According to PBE0-D3(BJ), the gas-phase reaction ZnEt2(PMe3) → ZnEt2 + PMe3 has a d(Zn-P) to the leaving ligand in the reactant of 2.696 Å, a total WMBO to the leaving ligand of 0.12, a relaxed force constant of the cleaved bond, before cleavage of 17 N/m, a q_Bader(leaving ligand) in the reactant of 0.12 e and an unrelaxed electronic dissociation energy of 61 kJ mol⁻¹.